DFT results

Y$_2$TeSe (space group R3m, No. 160), substitutional phosphorus impurity at the selenium site (P$_{Se}$), 1 in 7 by DFT (r2SCAN) → unit-cell edge length a 4.105 Å, cell parameter along the c axis 21.79 Å, mean dopant–neighbour distance over the 6 closest atoms 2.771 Å, atomic volume change ΔΩ/Ω$_0$ -0.303 %
stannite Cu$_2$HgSiTe$_4$ (space group I$\bar{4}$2m, No. 121), substitutional antimony impurity at the tellurium site (Sb$_{Te}$), 1 in 16 by DFT (r2SCAN) → unit-cell edge length a 6.132 Å, cell parameter along the c axis 11.90 Å, mean dopant–neighbour distance over the 4 closest atoms 2.591 Å, atomic volume change ΔΩ/Ω$_0$ -0.137 %
Hf$_2$Fe$_3$Sn (space group P6$_3$/mmc, No. 194) by DFT (r2SCAN) → unit-cell edge length a 5.109 Å, cell parameter along the c axis 8.470 Å
trirutile-type MgBi$_2$O$_6$, substitutional cobalt impurity at the bismuth site (Co$_{Bi}$), 1 in 8 by DFT (r2SCAN) → unit-cell edge length a 4.801 Å, cell parameter along the c axis 9.617 Å, mean dopant–neighbour distance over the 6 closest atoms 1.886 Å, atomic volume change ΔΩ/Ω$_0$ -3.158 %